First-principles data

Calculations on Al$_{5}$Ga$_{2}$As$_{7}$ in C2 (ordered, space group C2, 52% unlike pairs) with PBE (remark: doubtful: it includes the strain energy of another functional's geometry) yield a configurational energy relative to the ordered C2 structure containing 48% unlike pairs of 0.124 meV/atom.
With PBE, we obtain for In$_{7}$P$_{5}$As$_{2}$ in C2 (ordered, space group C2, 43% unlike pairs) (remark: doubtful: it includes the strain energy of another functional's geometry) a configurational energy relative to the ordered C2 structure containing 48% unlike pairs of -0.030 meV/atom.